SnV<sub>5</sub>(100) surface (space group Cmmm), 6.5 Å thick film by GGA-PBEsol -> vacuum work function 4.87 eV
Au<sub>3</sub>LaGe(010) surface (space group Cm), 13.0 Å thick film by GGA-PBEsol -> surface energy σ 1.07 J m-2